First-principles data

## reaction Ni(dmap)2(g) + 2 SiH3Cl(g) → NiSi(s) + 2 CH3N(CH3)CH2C(CH3)O(g) + SiCl2(g) + 4 H2(g), dmap: 1-dimethylamino-2-propoxide
r2SCAN+rVV10//rev-vdW-DF2 results
remark: this method missed its lab check, putting depositions too far uphill
electronic reaction energy: 1.91 eV
reaction free energy with each gas at 1 bar (200 °C): -1.54 eV
reaction free energy with each gas at 1 bar (300 °C): -2.16 eV
reaction free energy with each gas at 1 bar (400 °C): -2.79 eV

## the reaction Ru(C2H5)Cp(CO)2* → RuCp(CO)2* + C2H5* on Ru(0001) precovered with 7.5 H per nm², 1.59 nm² cell
optB88-vdW//rev-vdW-DF2 results
remark: the same calculation in rev-vdW-DF2 missed its lab check on clean surfaces' barriers
activation barrier from the adsorbed reactant: 0.67 eV
energy of the transition state relative to the gas-phase reactant: -1.77 eV
energy of the transition state less that on the clean surface, both relative to the gas: 0.38 eV

## polar orthorhombic (Pca21) Hf0.5Zr0.5O2 with Ba on 3.12% of the cation sites and compensating vacancies on 1.56% of the O sites, (111) film at -2% biaxial strain, one quasi-random Zr16Hf15BaO63 cell
r²SCAN results
remark: not checked against measurements
mean static permittivity (at fixed strain): 22.9
static permittivity normal to the film (at fixed strain): 24.5
mean optical permittivity: 4.87
static permittivity along the long axis a (at fixed strain): 20.0
static permittivity along b (at fixed strain): 23.6
static permittivity along the polar axis c (at fixed strain): 25.2

## OsHfP (P-62m), r2SCAN-optimized geometry
PBEsol results
mean Fermi velocity: 3.25 ×10⁵ m/s

## amorphous InGaZnO_x (In/Ga/Zn molar ratio 3/1/2), O atom (bonded to 2 In and 1 Ga at 1.88 to 2.17 Å), quenched structure 1, no defects
LAK on r2SCAN geometries results
remark: such values missed their lab check; a learned potential made the glass
quadrupole coupling C_Q of ¹⁷O: 4.47 MHz

## α-quartz SiO2, F–B complex (F_{i}–B_{Si}), charge -1, C1 symmetry, local vibrational mode: the 3rd highest of 4, in a phonon gap
PBEsol at r2SCAN's lattice results
remark: its lab check passed, but had no case like this
harmonic wavenumber: 924 cm-1

## CNC(CH2)NC on Rh(111)
optB88-vdW//rev-vdW-DF2 results
remark: the same calculation in rev-vdW-DF2 missed its lab check
formation energy (against CH4(g), NH3(g) and H2(g)): 5.88 eV

## MoSi2 (I4/mmm), random distribution of silicon vacancies, 5.8 defects per 100 lattice sites, i.e. 9% of the Si sublattice
PBEsol results
density of states at the Fermi level: 0.47 states/(eV atom)

## amorphous InGaZnO_x (In/Ga/Zn molar ratio 1/1/4), O atom (bonded to 4 Zn at 1.95 to 1.99 Å), quenched structure 1, no defects
r²SCAN results
remark: such values missed their lab check; a learned potential made the glass
quadrupole coupling C_Q of ¹⁷O: 2.62 MHz
field-gradient asymmetry η: 0.14

## hydroxylated (010) face of beta-Ga2O3, originally bearing 5.8 terminal and 5.8 bridging OH per square nanometer, of which 11.6 per square nanometer are replaced by bromine, removal of one surface atom as GaBr3(g), surface unit cell of 1.37 nm²
RPBE//r2SCAN+rVV10 results
remark: not checked against measurements; a rebuilt layer, which a real surface needn't reach; an upper bound
removal energy (at the easiest site found, with any ligands taken from the surface): -0.38 eV

## SiO2 on Si0.75Ge0.25(001) biaxially strained to the Si lattice constant, O atom (bonded to 2 Si at 1.62 Å with an angle of 148°; 2.4 Å from the defect's centre; 5.5 Å into the amorphous SiO2 from the interface) at an O vacancy (charge 0; 4.5 Å into the amorphous SiO2 from the interface) in a stack
r2SCAN ΔSCF on HSE06 geometries results
remark: atoms' shifts narrowly missed their lab check; one small model of the interface; the alloy is an ordered stand-in
core-level O 1s binding-energy shift (relative to the mean line inside the amorphous SiO2 without the defect): -0.21 eV

## the fourth transition state in the aqueous cleavage of the Si-N bond of Si(NH2)2F-NHSiH3 (a cluster model of silicon nitride) by H2SO4, 3 further explicit waters, etchant at 1 mol/L, its parts already together, associative path; at this point: Si-O forms
B3LYP-D4/C-PCM results
Si-N distance (bond to the leaving group): 1.764 Å
magnitude of the imaginary frequency: 63 cm-1
Si-O distance (forming bond): 2.251 Å
angle between the forming bond and the bond to the leaving group: 174 degrees